| crystal | space group | functional | result |
|---|---|---|---|
| monoclinic Rb5OsO6 | C2/m, #12 | hybrid DFT (HSE06) | largest unsigned sphere-projected magnetic moment among osmium sites 0.43 μB |
| cubic Sr2GdUO6 | Fm-3m, #225 | hybrid DFT (HSE06) | largest unsigned sphere-projected magnetic moment among gadolinium sites 6.83 μB; largest unsigned sphere-projected magnetic moment among uranium sites 0.86 μB |
| Mg2FeTaO6 | P21/m | hybrid DFT (HSE06) | largest unsigned sphere-projected magnetic moment among iron sites 4.06 μB |
| triclinic La5Mg2Mn3O15 | P-1, #2 | hybrid DFT (HSE06) | largest unsigned sphere-projected magnetic moment among manganese sites 3.86 μB |
| orthorhombic Ba3Fe3O8 | Amm2, #38 | hybrid DFT (HSE06) | largest unsigned sphere-projected magnetic moment among iron sites 3.91 μB; largest unsigned sphere-projected magnetic moment among oxygen sites 0.23 μB |
| triclinic Cs4TcSiS6 | P1, #1 | hybrid DFT (HSE06) | largest unsigned sphere-projected magnetic moment among technetium sites 0.57 μB |
| Ag2IrF8 | C2/m | hybrid DFT (HSE06) | largest unsigned sphere-projected magnetic moment among iridium sites 0.84 μB; largest unsigned sphere-projected magnetic moment among silver sites 0.42 μB; largest unsigned sphere-projected magnetic moment among fluorine sites 0.19 μB |
| monoclinic CaFe3O(PO4)3 | P2_1/m, #11 | hybrid DFT (HSE06) | largest unsigned sphere-projected magnetic moment among iron sites 4.07 μB; largest unsigned sphere-projected magnetic moment among oxygen sites 0.12 μB |
| monoclinic Zn2CrSbO6 | P2_1/m, #11 | hybrid DFT (HSE06) | largest unsigned sphere-projected magnetic moment among chromium sites 2.48 μB |
| monoclinic Li2MnSiO4(CO3) | P2_1/m, #11 | hybrid DFT (HSE06) | largest unsigned sphere-projected magnetic moment among manganese sites 2.62 μB |
| cubic Rb3Mn4F12 | Im-3m, #229 | hybrid DFT (HSE06) | largest unsigned sphere-projected magnetic moment among manganese sites 4.11 μB |
| orthorhombic ytterbium(III) sulfide (Yb2S3) | Pnma, #62 | hybrid DFT (HSE06) | largest unsigned sphere-projected magnetic moment among ytterbium sites 0.97 μB |
| trigonal AcNiRhO6 | P312, #149 | hybrid DFT (HSE06) | largest unsigned sphere-projected magnetic moment among rhodium sites 0.94 μB; largest unsigned sphere-projected magnetic moment among oxygen sites 0.13 μB |
| Cs2MnCr3F12 | R-3m | hybrid DFT (HSE06) | largest unsigned sphere-projected magnetic moment among manganese sites 4.27 μB; largest unsigned sphere-projected magnetic moment among chromium sites 2.69 μB |
| rhombohedral CsBiCo2Br8 | R-3, #148 | hybrid DFT (HSE06) | largest unsigned sphere-projected magnetic moment among cobalt sites 2.58 μB |
| tetragonal Sn2MoO6 | P4_2/mnm, #136 | hybrid DFT (HSE06) | largest unsigned sphere-projected magnetic moment among molybdenum sites 1.11 μB |